Computed values

formula, symmetry, system, method, remark, result
"SiH2(NEt2)2 adsorbed on hydroxylated hexagonal La2O3(0001), with 10.0 OH per nm²", -, 0.83 intact molecules per nm², ωB97M-V//r²SCAN+rVV10, "not checked against measurements; one of several forms of this termination; the surface is metastable, as it has a lower form; a bond of the surface opens", E_ads (negative for stable adsorption) -1.44 eV
SiO2/Si(001), -, "Si dangling bond (backed by three Si, a model of the Pb1 centre) near the interface, 0.6 Å into the Si from interface 2, total charge 0, reaction: Si-H + NH3 → Si-NH2 + H2", r2SCAN meta-GGA, "one path at one site in one model; an end point may not be fully relaxed; more than one step, with one saddle converged; not checked against measurements", transition state (TS) energy with the non-interacting neutral passivated defect and NH3 gas molecule as the reference 1.74 eV
"ytterbium-doped Hf0.5Zr0.5O2 in the polar Pca2_1 phase, Yb on 12.5% of cation sites with compensating V_O on 3.12% of O sites", -, "fully relaxed (zero stress), one Hf14Zr14Yb4O62 SQS realization, single ferroelectric domain, Voigt axes 1 ∥ long lattice vector and 3 ∥ P counted from fluorite", r2SCAN meta-GGA, not checked against measurements, piezo coefficient d31 1.5 pm/V; piezo coefficient d32 -3.2 pm/V; piezo coefficient d15 3.0 pm/V; piezo coefficient d24 9.9 pm/V
SiHCH3* decomposition to CH3* + SiH* on an Si-terminated PtSi(011) slab with axes labelled so that b < a < c, -, -, harmonic transition-state theory on r²SCAN+rVV10//rev-vdW-DF2, "the same calculation in rev-vdW-DF2 missed its lab check on barriers; a stray imaginary mode, so a lower structure may lie near", "decadic logarithm of the forward rate coefficient in s⁻¹ at 200 °C 1.5; decadic logarithm of the forward rate coefficient in s⁻¹ at 300 °C 3.5; decadic logarithm of the forward rate coefficient in s⁻¹ at 400 °C 4.9; 300 °C reverse rate constant per site at unit coverages, log10(k/s⁻¹) -0.8"
gas-phase dissociation GaMe3(SMe2) → GaMe2(SMe2) + CH3, -, -, ωB97M-V//ωB97X-D3(BJ), not checked against measurements, 0 K bond dissociation energy 3.30 eV
ionization of [ZrF2(OH)2(H2O)2] in water to its conjugate base [ZrF2(OH)3(H2O)]⁻ and H⁺, -, -, DLPNO-CCSD(T)/CBS//B3LYP-D4 plus ωB97M-V/SMD solvation with no outer waters and a literature proton hydration energy, the same calculation in ωB97M-V/SMD missed its lab check; the method's mean absolute error on like measurements is 4.4 log units, pK_a at 25 °C 9.1
"AlN(0001), with NH2 on three in four of the top Al atoms and NH3 on the rest, carrying the product of Ru(tmm)(CO)3 → Ru(tmm)(CO)2* + CO", -, "reaction Ru(tmm)(CO)2* + H2 → Ru(tmm)(CO)(H2)* + CO, 1.00 nm² cell", ωB97M-V//r²SCAN+rVV10, not checked against measurements; the adsorbed and transition states count from slightly different forms of the surface; the polar slab has an unscreened field; the precursor's own reaction is doubtful; the reference surface relaxed to a lower form, surface reaction barrier starting from the adsorbed state 2.24 eV
iPr-dad adsorbed on Co/Si-terminated CoSi(100), -, "iPr-dad: 1,4-diisopropyl-1,4-diazabutadiene", rev-vdW-DF2, this method missed its lab check on binding energies, harmonic free energy of adsorption at 10 Pa and 200 °C -1.23 eV; harmonic free energy of adsorption at 10 Pa and 300 °C -0.91 eV; harmonic free energy of adsorption at 10 Pa and 400 °C -0.58 eV
amorphous 2:1:2 indium-gallium-zinc oxide, -, "O atom (bonded to 2 In and 2 Zn; to 2 In and 1 Zn without the defect; 2.94 Å from the defect) at an O vacancy holding two H (charge +2; as one H on metal and a hydroxyl; the missing O was bonded to 1 In, 1 Ga and 2 Zn; nearest metals Zn at 1.8 Å, Zn at 2.0 Å, Ga at 2.2 Å, In at 2.9 Å and Zn at 3.3 Å)", LAK on r²SCAN geometries, such values missed their lab check; a learned potential made the glass, C_Q(¹⁷O) 2.87 MHz
Y in place of Zr paired with a vacancy of O at the 180° domain wall on (010) in polar orthorhombic (Pca21) ZrO2, -, "with the tetragonal pattern kept and the polar layers in register, charge +1, defect at (0, 0, 0) and (-0.25, -0.25, -0.25) of the non-polar parent's cell, 3-fold O site, one defect per 54 Å² of wall, wall moving with oxygen staying in its cation tetrahedron", HSE06 on r²SCAN+rVV10 geometries, not checked against measurements, activation energy for motion of an equal area of pristine domain wall 0.041 eV
gas-phase dissociative ionization e⁻ + GaH(NMe3) → Ga(NMe3)⁺ + H + 2 e⁻, -, -, PBE0-D3(BJ)//ωB97X-D3(BJ), not checked against measurements, 0 K thermochemical limit for the reaction 7.50 eV
Al3Sc, Pm-3m, "free-standing 0.72 nm thick (110) film, 5 atomic layers, both faces Al-terminated, with 4.2 Cl atoms/nm² adsorbed in an ordered layer on the top face, 300 K, current along [001]", r2SCAN meta-GGA, not checked against measurements, ballistic conductance per width G/W at -0.2 eV relative to the Fermi level 5.85 G₀/nm; ballistic conductance per width G/W at -0.1 eV relative to the Fermi level 6.35 G₀/nm; ballistic conductance per width G/W at +0.1 eV relative to the Fermi level 5.95 G₀/nm; ballistic conductance per width G/W at +0.2 eV relative to the Fermi level 5.64 G₀/nm
organosilicate glass (SiCOH) with two methyl groups to three Si (modelled as Si27C18O45H54), -, "reaction Si-CH3 + CH3OH → Si-OCH3 + CH4 of one molecule with one Si-CH3 bond, at the bond with the lowest transition state found", r²SCAN+rVV10, "barely checked against measurements; the glass is a bond-switching model; probably about 0.2 eV too low, to judge by coupled cluster on molecules", reaction barrier measured from the molecule's most stable state beside the bond 2.00 eV
the reaction CHCHCHCC* → CHCHCH* + C2* on Si-terminated CoSi2(111) precovered with 16.1 Si per nm², -, 1.12 nm² cell, r²SCAN+rVV10//rev-vdW-DF2, "not checked against measurements; the products may have a lower form, or attract", "reaction energy E_rxn, non-interacting separate adsorbates 1.44 eV"
CH2CCHCC adsorbed on Al/Ni-terminated NiAl(110), -, -, optB88-vdW//rev-vdW-DF2, the same calculation in rev-vdW-DF2 missed its lab check, "formation energy (reference species: CH4(g), H2(g)) 6.88 eV"
amorphous In2O3, -, "O atom (bonded to 3 In; to 4 In without the defect; 2.65 Å from the defect) at an O vacancy holding two H (charge +2; as one H on metal and a hydroxyl; the missing O was bonded to 4 In; nearest metals In at 2.1 Å, In at 2.5 Å, In at 2.8 Å, In at 2.9 Å and In at 3.5 Å)", r2SCAN meta-GGA, such values missed their lab check; a learned potential made the glass, C_Q(¹⁷O) 4.86 MHz; η (EFG) 0.51
VSi2 (vanadium silicide), #180, H bound to the V vacancy, r2SCAN meta-GGA, not checked against measurements, base-10 logarithm of the number of vacancies per host atom needed to bind half of the hydrogen atoms at 100 °C -7.5; base-10 logarithm of the number of vacancies per host atom needed to bind half of the hydrogen atoms at 400 °C -4.5; base-10 logarithm of the number of vacancies per host atom needed to bind half of the hydrogen atoms at 800 °C -3.2
bare GaN(10-10), -, "recoil ejection of N from the surface, kick 25° from the outward normal at a random open azimuth to the N atom, which has 3 N-Ga bonds to the surface and is outermost, 0.99 nm² cell at 0 K", PBEsol on r²SCAN geometries, not checked against measurements, ΔE for removal of neutral N to infinity (all atoms frozen) 7.40 eV
bare W(110) surface, -, "reaction [C5H7N2]* + Mo(CO)6 → [C5H7N2]Mo(CO)5* + CO at a full inhibitor layer of 1,3-dimethylimidazol-2-ylidene (bound by IMe → C5H7N2* + ½ H2; 3.4 per nm²), surface cell area 1.48 nm²", r²SCAN+rVV10, "not checked against measurements; from a constrained structure, not a true saddle", "transition-state level, with the zero of energy at the separated reactants 3.02 eV; surface reaction barrier starting from the adsorbed state 3.57 eV"
"gallium-doped Hf0.5Zr0.5O2 in the polar Pca2_1 phase, Ga on 6.25% of cation sites with compensating V_O on 1.56% of O sites", -, "(001) film, in-plane biaxial strain -2%, a single quasi-random Hf15Zr15Ga2O63 configuration", DFT-LDA, not checked against measurements, "direction-averaged clamped-strain static permittivity 23.3; film k value (static, out-of-plane, fixed strain) 27.4; mean electronic dielectric constant 5.28; clamped static relative permittivity along a (long axis) 19.3; εb at fixed strain (static) 23.3; static relative permittivity εr along the polar c-axis at constant strain 27.4"
amorphous Si2N2O, -, "reaction Si-O + H2O → Si-OH + H-O of one molecule with one Si-O bond, at one 1.63 Å bond picked for a low transition state, with the attacked Si bonded to 3 O and 1 N, and the leaving O to 2 Si at an angle of 120° to the bond", PBE0-D3(BJ) on r²SCAN+rVV10 geometries, "barely checked against measurements; a learned potential made the glass; probably about 0.2 eV too low, to judge by coupled cluster on molecules; the attacked bond doesn't fully break", transition state energy ETS (referenced to the free gas and pristine glass) -0.04 eV; reaction barrier measured from the molecule's most stable state beside the bond 0.54 eV
[Ru(OH)5(H2O)]⁻(aq), -, S = 1 state in an octahedral environment, B3LYP-D4/C-PCM with no outer waters, -, shortest ruthenium–hydroxide bond length 1.947 angstrom; maximum Ru–OH bond distance 1.995 angstrom; r(Ru–O_water) 2.201 angstrom
reaction Ti(N(CH3)2)3(Cp)* → Ti(CH3NCH2)(N(CH3)2)2(Cp)* + H* on Si-terminated TiSi(210) (axes b < c < a), -, -, harmonic transition-state theory on rev-vdW-DF2, this method missed its lab check on barriers, "decadic logarithm of the forward rate coefficient in s⁻¹ at 200 °C 5.1; decadic logarithm of the forward rate coefficient in s⁻¹ at 300 °C 6.4; decadic logarithm of the forward rate coefficient in s⁻¹ at 400 °C 7.3; 300 °C reverse rate constant per site at unit coverages, log10(k/s⁻¹) 8.8; base-10 logarithm of the reactive sticking coefficient at 300 °C -3.1"
the gas-phase abstraction GeH4 + CH3 → GeH3 + CH4, -, -, r²SCAN-D4//ωB97X-D3(BJ), -, enthalpy of reaction at 298 K -73.3 kJ mol⁻¹